Q: What does spin-polarized r2SCAN+rVV10 on geometries relaxed without spin give for a shorted capacitor of polar (Pca21) Hf0.5Zr0.5O2 (001) between O-ended IrO2(100) electrodes (8 cation planes thick, ordered alloy, rutile IrO2 strained to fit the film, abrupt single-domain model, polarization counted from cubic fluorite, with 1/2 O removed for each outermost cation at its top interface, at the top electrode) (remark: the same calculation in r2SCAN+rVV10 missed its lab check; an electrode reconstructed; includes any change in the interface's bonding)?
A: The change in the electron barrier on polarization switching (pointing away from the electrode minus toward it) is 0.64 eV.

Task: estimate the PBEsol with a finer k-mesh on r2SCAN+rVV10 geometries result for an orthorhombic (Pca2_1) Hf$_{0.5}$Zr$_{0.5}$O$_2$(001) ferroelectric capacitor with Ti-terminated TiN(111) electrodes at zero bias (8 cation planes thick, ordered alloy, rock-salt TiN strained to fit the film, abrupt single-domain model, polarization counted from cubic fluorite, with 1/2 N added for each outermost cation at its top interface, at the bottom electrode) (remark: the same calculation in r2SCAN+rVV10 missed its lab check; a band edge is near the Fermi level in r2SCAN+rVV10, so carriers may spill into the film; electrons in the film probably pin an interface's barrier; includes any change in the interface's bonding).
Answer: change in the electron barrier on polarization switching (pointing away from the electrode minus toward it) 0.41 eV

Task: estimate the PBEsol with a finer k-mesh on r2SCAN+rVV10 geometries result for a ferroelectric o-phase (Pca21) Hf$_{0.5}$Zr$_{0.5}$O$_2$ (001) layer between two grounded W (110) contacts (8 cation planes thick, ordered alloy, bcc W strained to fit the film, abrupt single-domain model, polarization counted from cubic fluorite, with Ta in place of the metal of the electrode's first plane at its top interface, at the bottom electrode) (remark: the same calculation in r2SCAN+rVV10 missed its lab check; includes any change in the interface's bonding).
Answer: change in the electron barrier on polarization switching (pointing away from the electrode minus toward it) -0.48 eV

Q: What does LDA on r2SCAN+rVV10 geometries give for a shorted capacitor of polar (Pca21) Hf0.5Zr0.5O2 (111) between Ru(0001) electrodes (6 cation planes thick, ordered alloy, hcp Ru strained to fit the film, abrupt single-domain model, polarization counted from cubic fluorite, with Mg in place of all the outermost cations and 1 O removed for each outermost cation at its top interface, at the top electrode) (remark: the same calculation in r2SCAN+rVV10 missed its lab check; includes any change in the interface's bonding)?
A: The change in the electron barrier on polarization switching (pointing away from the electrode minus toward it) is 0.56 eV.

Task: estimate the TASK on r2SCAN+rVV10 geometries result for a shorted capacitor of polar (Pca21) Hf0.5Zr0.5O2 (001) between Ta-ended TaN(111) electrodes (8 cation planes thick, ordered alloy, rock-salt TaN strained to fit the film, abrupt single-domain model, polarization counted from cubic fluorite, with 1/2 H added for each outermost cation at its top interface, at the top electrode) (remark: the same calculation in r2SCAN+rVV10 missed its lab check; an electrode reconstructed; includes any change in the interface's bonding).
Answer: change in the electron barrier on polarization switching (pointing away from the electrode minus toward it) 0.06 eV

Q: What does TASK on r2SCAN+rVV10 geometries give for a shorted capacitor of polar (Pca21) ZrO2 (001) between Pt(111) electrodes (8 cation planes thick, fcc Pt strained to fit the film, abrupt single-domain model, polarization counted from cubic fluorite) (remark: the same calculation in r2SCAN+rVV10 missed its lab check; the electrode is strained by up to 5.3%; an electrode reconstructed; includes any change in the interface's bonding)?
A: The change in the electron barrier on polarization switching (pointing away from the electrode minus toward it) is -0.43 eV.

Task: estimate the RPBE on r2SCAN+rVV10 geometries result for a wurtzite Zn$_{0.67}$Mg$_{0.33}$O(0001) film sandwiched between Ti-terminated TiC(111) electrodes under short-circuit conditions (t = 8 cation layers, cation-ordered alloy (minority species in zigzag chains), TiC (B1) strained to lattice-match the film, monodomain state) (remark: the same calculation in r2SCAN+rVV10 missed its lab check; the electrode is strained by up to 6.1%; an interface reacted; carriers spilled into the film in r2SCAN+rVV10, so barriers and fields reflect a pinned band edge, not the interface; includes any change in the interface's bonding).
Answer: change in the electron barrier on polarization switching (pointing away from the electrode minus toward it) -1.05 eV

Task: estimate the LDA on r2SCAN+rVV10 geometries result for a polar orthorhombic Hf$_{0.5}$Zr$_{0.5}$O$_2$(111) thin film (space group Pca2_1) with iridium (111) top and bottom electrodes shorted together (6 cation planes thick, ordered alloy, fcc Ir strained to fit the film, abrupt single-domain model, polarization counted from cubic fluorite, with 1/2 O added and 1/2 H added for each outermost cation at its top interface, at the top electrode) (remark: the same calculation in r2SCAN+rVV10 missed its lab check; includes any change in the interface's bonding).
Answer: change in the electron barrier on polarization switching (pointing away from the electrode minus toward it) -0.31 eV

Task: estimate the LDA on r2SCAN+rVV10 geometries result for the short-circuited Hf/wz-Ga$_{0.67}$Sc$_{0.33}$N/Hf heterostructure with all layers (0001)-oriented (8 cation monolayers, zigzag-chain minority-cation order, hcp Hf epitaxially strained to the film, single-domain state) (remark: the same calculation in r2SCAN+rVV10 missed its lab check; an interface reacted; rough, as the potential in the film isn't linear; includes any change in the interface's bonding).
Answer: change in the electron barrier on polarization switching (pointing away from the electrode minus toward it) -0.36 eV

Q: What does r2SCAN+rVV10 give for a wurtzite-phase GaN(0001) capacitor with LaO-terminated LaNiO$_3$(001) top and bottom electrodes shorted together (8 cation planes, cubic perovskite LaNiO$_3$ electrodes pseudomorphically strained to the film, single domain) (remark: this method missed its lab check; an electrode reconstructed; an interface reacted; includes any change in the interface's bonding)?
A: The change in the electron barrier on polarization switching (pointing away from the electrode minus toward it) is 0.92 eV and the effective screening length is 0.032 Å.

Q: What does LDA on r2SCAN+rVV10 geometries give for the CoAl(110)/w-ZnO(0001)/CoAl(110) heterostructure under short-circuit boundary conditions (8 cation planes thick, CsCl-type CoAl strained to fit the film, single domain) (remark: the same calculation in r2SCAN+rVV10 missed its lab check; an interface reacted; carriers spilled into the film in r2SCAN+rVV10, so barriers and fields reflect a pinned band edge, not the interface; includes any change in the interface's bonding)?
A: The change in the electron barrier on polarization switching (pointing away from the electrode minus toward it) is -0.95 eV.

Q: What does RPBE on r2SCAN+rVV10 geometries give for a wurtzite Al$_{0.67}$Sc$_{0.33}$N(0001) film sandwiched between two Mo(110) electrodes under short-circuit boundary conditions (8 cation planes thick, ordered alloy with zigzag chains of the rarer cation, bcc Mo strained to fit the film, abrupt single-domain model, with 1/3 N removed and 1/3 O added for each outermost cation at its top interface, at the top electrode) (remark: the same calculation in r2SCAN+rVV10 missed its lab check; includes any change in the interface's bonding)?
A: The change in the electron barrier on polarization switching (pointing away from the electrode minus toward it) is 0.18 eV.

Q: What does r2SCAN+rVV10 give for a wurtzite Al$_{0.67}$Sc$_{0.33}$N(0001) film sandwiched between Ti-terminated TiN(111) electrodes under short-circuit conditions (8 cation planes thick, ordered alloy with zigzag chains of the rarer cation, rock-salt TiN strained to fit the film, abrupt single-domain model, with Nb in place of the metal of the electrode's first plane at its top interface, at the bottom electrode) (remark: this method missed its lab check; the electrode is strained by up to 5.6%; includes any change in the interface's bonding)?
A: The change in the electron barrier on polarization switching (pointing away from the electrode minus toward it) is -1.08 eV and the effective screening length is -0.042 Å.

Q: What does r2SCAN+rVV10 give for a ferroelectric o-phase (Pca21) HfO$_2$ (001) layer between two grounded Mo (110) contacts (8 cation planes thick, bcc Mo strained to fit the film, abrupt single-domain model, polarization counted from cubic fluorite, with 1/2 O removed for each outermost cation at its top interface, at the top electrode) (remark: this method missed its lab check; includes any change in the interface's bonding)?
A: The change in the electron barrier on polarization switching (pointing away from the electrode minus toward it) is 0.72 eV and the effective screening length is 0.060 Å.

Q: What does r2SCAN+rVV10 give for a shorted capacitor of polar (Pca21) Hf0.5Zr0.5O2 (001) on Ti-ended TiN(111) and under Pd(111) (8 cation planes thick, ordered alloy, rock-salt TiN and fcc Pd strained to fit the film, abrupt single-domain model, polarization counted from cubic fluorite, at the top electrode) (remark: this method missed its lab check; the top electrode is strained by up to 5.4%; includes any change in the interface's bonding)?
A: The change in the electron barrier on polarization switching (pointing away from the electrode minus toward it) is -1.29 eV and the effective screening length is -0.103 Å.

Q: What does PBEsol with a finer k-mesh on r2SCAN+rVV10 geometries give for a shorted capacitor of polar (Pca21) HfO2 (111) between Ru(0001) electrodes (6 cation planes thick, hcp Ru strained to fit the film, abrupt single-domain model, polarization counted from cubic fluorite, with 1/2 O removed and 1/2 F added for each outermost cation at its top interface, at the top electrode) (remark: the same calculation in r2SCAN+rVV10 missed its lab check; includes any change in the interface's bonding)?
A: The change in the electron barrier on polarization switching (pointing away from the electrode minus toward it) is -0.31 eV.